Formula & Space group & Theory & Result \\
\hline
tetragonal Al$_3$PSb$_2$ & I$\bar{4}$m2 & LAK & volume per atom 27.1 Å³/atom \\
orthorhombic WTi$_2$Ru$_5$ & Fmm2 & r2SCAN meta-GGA & density 11.35 g/cm3; average nearest-neighbor distance ⟨d$_{NN}$⟩ 2.601 Å; a-axis length 5.830 Å; b-axis length 8.729 Å; unit-cell parameter c 9.031 Å; ⟨d$_{NN}$⟩ (Ti site, 12-fold coordination) 2.751 Å \\